Calculated properties

## gaseous Cu(PH3)⁺, singlet, cation of: (phosphine)copper
ωB97X-D3(BJ) results
d(Cu–P): 2.224 Å

## gaseous Cu(PMe3)⁺, singlet, cation of: (trimethylphosphine)copper
ωB97X-D3(BJ) results
d(Cu–P): 2.211 Å